{"compound": "Sn3Au4Sc4Ge", "space_group": "P-43m, no. 215", "method": "PET-OMat-S (machine-learned potential)", "volume [Å^3/atom]": 22.5}